Crystal & Symmetry & System & Method & Result \\
\hline
tetragonal Ti6CN2(001) & P4_2/mnm & 13.7 Å film & PET-MAD-S 1.6 (machine-learned potential) & surface energy per unit area 2.86 J/m^2 \\
rhombohedral cesium bismuth telluride (Cs3BiTe3) & R3m & - & r2SCAN meta-GGA & average electron effective mass 0.47 m_0 \\